Simulation summary

formula, space group, theory, RPA formation energy of the compound per Zn atom [eV]
Pd3Zn4, "I4/mmm, #139", derived from the RPA on formation and cohesion (on PBEsol's orbitals), -0.95